Simulation summary

formula & case & theory & Hirshfeld charge on the Y atom [e] & Hirshfeld charge on the lone H on the central Y [e] & Hirshfeld charge on each dimethylamido ligand [e] & Hirshfeld spin population on the Y atom & Hirshfeld spin population on the lone H on the central Y & Hirshfeld spin population on each dimethylamido ligand \\
\hline
gaseous YH(NMe2)2⁻ & doublet, anion of: bis(dimethylamido)hydridoyttrium & ωB97X-D3(BJ) & 0.11 & -0.31 & -0.40 & 0.89 & 0.02 & 0.05 \\